{"compound": "zinc blende GaAs", "system": "substitutional Au on the Ga site, charge 0, spin 1, about C3v symmetry, nucleus: Au with 4 As at 2.47 to 2.53 Å, part of the defect and with the most spin", "method": "DD-PBE0 on HSE06 geometries", "remark": "transition-metal guests' couplings missed their lab check; the ground state is unsure; sensitive to the k-mesh; the orbital term is left out, and may be large", "isotropic ¹⁹⁷Au hyperfine coupling a [MHz]": -29.1, "axial ¹⁹⁷Au hyperfine coupling b (A∥ = a + 2b) [MHz]": -5.27}